Calculated properties

Crystal  Symmetry  Theory  Result  expt.
wurtzite ZnTe  No. 186  PBEsol+D3  single-crystal elastic constant C33 107.1 GPa; single-crystal elastic constant C44 19.37 GPa; Voigt-Reuss-Hill Poisson ratio ν_VRH 0.311; isotropic aggregate V_P 3.815 km/s; isotropic aggregate V_S 1.999 km/s; θ_D from the mean sound velocity 221.9 K  ZnTe (F-43m): Poisson's ratio = 0.3, longitudinal speed of sound = 3.8 km/s (298 K), Debye temperature = 223 K
GaAlN2  P4/mmm  DFT-PBEsol  single-crystal elastic constant C33 396.2 GPa; single-crystal elastic constant C44 254.0 GPa  -
Cs2S  No. 194  PBE+D3  single-crystal elastic constant C33 22.18 GPa; single-crystal elastic constant C44 11.53 GPa  -
GeSi3  P-4m2  AM05  single-crystal elastic constant C33 141.7 GPa; single-crystal elastic constant C44 70.04 GPa  -